crystal  symmetry  system  method  calculated smallest direct gap [eV]
AlGa4P4As  No. 44  (010) plane strained biaxially by +1.6%, remaining dimensions unchanged  r²SCAN  1.675